DFT results

At the PBEsol on r2SCAN geometries level, vanadium at the tantalum position in Ta4N3 in I4/mmm (B1-derived structure with ordered vacancies, energetically preferred inequivalent site) shows a V magnetic moment of 0 Bohr magnetons.
According to PBEsol on r2SCAN geometries, interstitial vanadium in AlTi2N in P63/mmc has a V magnetic moment of 0 Bohr magnetons.
At the RPBE on r2SCAN geometries level, interstitial vanadium in WN in Pm-3m shows a V magnetic moment of 0.51 Bohr magnetons.